Calculated properties

slab model of the monoclinic HfO2 (-111) surface (P21/c, free-standing, 8 cation layers), with 4 H2O taken up on each face per 44 Å² cell by LDA on r2SCAN+rVV10 geometries (remark: not checked against measurements; some molecules are loosely bound and turn easily; sensitive to the arrangement of H) => absolute difference in E_vac between the top and bottom surfaces 0.00 eV
a free-standing (001) film of 4 cation layers cut from monoclinic (P21/c) Hf0.5Zr0.5O2, Hf and Zr in alternate planes, with 2 H2O taken up on each face per 27 Å² cell by r2SCAN on r2SCAN+rVV10 geometries (remark: not checked against measurements; sensitive to the arrangement of H) => absolute difference in E_vac between the top and bottom surfaces 0.18 eV
a free-standing (001) film of 6 cation layers cut from monoclinic (P21/c) ZrO2, with 3 H2O taken up on each face per 27 Å² cell by LDA on r2SCAN+rVV10 geometries (remark: not checked against measurements; some molecules are loosely bound and turn easily; sensitive to the arrangement of H) => absolute difference in E_vac between the top and bottom surfaces 1.02 eV
a free-standing (100) film of 8 cation layers cut from anatase (I41/amd) TiO2, 2×1 cell, with 2 NH3 taken up on each face per 72 Å² cell by r2SCAN on r2SCAN+rVV10 geometries (remark: not checked against measurements; sensitive to the arrangement of H) => absolute difference in E_vac between the top and bottom surfaces 0.00 eV
substrate-free alpha-Ga2O3 film (R-3c corundum) with (11-20) orientation and 6 layers of cations, indexed on a 5.0 × 5.0 × 13.4 Å cell, with 2 HF taken up on each face per 39 Å² cell by r2SCAN on r2SCAN+rVV10 geometries (remark: not checked against measurements; sensitive to the arrangement of H) => absolute difference in E_vac between the top and bottom surfaces 0.00 eV